Computed values

crystal & symmetry & case & theory & remark & isotropic part of the zinc-67 hyperfine coupling [MHz] & ⁶⁷Zn dipolar hyperfine coupling T (A∥ = a_iso + 2T) [MHz] \\
\hline
InGaZnO₄ (IGZO) & #10 & selenium-on-oxygen substitution, Ga and Zn ordered in rows, charge +1, spin 1/2, on the O site with 2 Ga and 2 Zn at a mean 2.03 Å, about Cs symmetry, nucleus: Zn with 4 O at 1.90 to 2.03 Å and 1 Se at 2.51 Å, 2.51 Å from the atom with the most spin & DD-PBE0 on HSE06 geometries & this charge is never the stable one; the isotropic part lacks core polarization & -23.8 & 5.34 \\
ZnO (zinc oxide) & - & nitrogen-on-oxygen substitution, charge 0, spin 1/2, about Cs symmetry, nucleus: Zn with 1 N at 1.96 Å and 3 O at 1.97 to 1.99 Å, 1.96 Å from the atom with the most spin & PBEsol on HSE06 geometries & its structure isn't quite that of the measured centre; the isotropic part lacks core polarization & -10.5 & 5.16 \\